Calculated properties

Formula & System & Functional & Share of the named motion in the band [%] \\
\hline
OH-terminated α-cristobalite SiO2(101) with 4.9 single Si-OH groups per nm² & band of the bend of OH bonded to Hf and Si (mixed with the Si-O stretch of OH bonded to Si; one mode per cell) at the reacting site before the step O-Hf(OMe)3* → O-HfH(OMe)2* + H2C=O (earlier: Hf(OMe)4 monomer binds at O-H and loses OMe as MeOH), 1.6 nm² cell & r²SCAN+rVV10 & 51 \\